Computed values

| compound | symmetry | system | method | N(E) within ~0.2 eV of EF [states/eV per atom] |
|---|---|---|---|---|
| (100)-oriented Ta1 Zn8 surface | #139 | 16.3 Å thick film | MS-B86bl | 0.362 |